Calculated properties

| Formula | Symmetry | Theory | DOS within ~0.4 eV of EF [states/eV per atom] |
|---|---|---|---|
| orthorhombic Ba₂Pd₄SnSb₃ | #21 | HSEsol | 0.415 |